r2SCAN+rVV10 predicts that Cs4CeY3S8 (R-3m) has a ΔH_f of -2.16 eV per atom.

r2SCAN+rVV10 gives monoclinic In₂ScBiS₆ (P2₁/m, no. 11) a ΔH_f of -0.98 eV per atom.

r2SCAN predicts that NbW4Ir5 (P4/mmm) has an absorptive part of the interband relative permittivity at 3 eV of 24 and an absorptive part of the interband relative permittivity at 5 eV of 15.

r2SCAN predicts that Pd6Sn2Te (P-62m) has a bare conduction-electron plasma energy E_p of 4.83 eV, a lowest of the three principal unscreened plasma energies of 4.53 eV, a lowest plasmon frequency of 13.04 eV, a plasmonic FOM (−Re ε/Im ε) at 633 nm of 0.38, a solar absorptance α_s (opaque) of 39 % and a visible light transmittance of a 10 nm film of 31 %.

r2SCAN+U+rVV10 predicts that monoclinic Fe₂Cs₆O₅ (C2/m, no. 12) has a number of electrons in occupied 5p states per Cs atom of 5.9, an occupied Cs 5p band center relative to the valence band maximum of -8.83 eV, a number of electrons in occupied 3d states per Fe atom of 6.1, an occupied Fe 3d band center relative to the valence band maximum of -3.13 eV, a number of electrons in occupied 2p states per O atom of 5.3 and an occupied O 2p band center relative to the valence band maximum of -1.89 eV.

r2SCAN predicts that Sc6SeS3 (P21/m) has a volume of 19.6 Å3/atom.

r2SCAN gives cubic Sn₁₃Co₄Pr₃ (Pm3̄n, no. 223) a number of electrons in occupied 5d states per Pr atom of 2.4, a centroid of the occupied Pr 5d PDOS (E_F = 0) of -2.83 eV, a number of electrons in occupied 3d states per Co atom of 8.1, a centroid of the occupied Co 3d PDOS (E_F = 0) of -1.62 eV, a number of electrons in occupied 5s states per Sn atom of 1.5 and a centroid of the occupied Sn 5s PDOS (E_F = 0) of -7.27 eV.

r2SCAN+U predicts that monoclinic PtCu₂Ho₂Ba₃O₁₀ (C2/m, no. 12) has a mean Cu spin magnetic moment including the spin polarization it induces of 1 μ_B.